Simulation summary

We ran PBEsol on Cr2Cs4S5 in Cm and found that its maximum site-projected spin moment is 2.389 Bohr magnetons. When Al2MgCGe in P3m1 is calculated with PET-OMat-S (machine-learned potential), the formation energy is 0.13 eV per atom.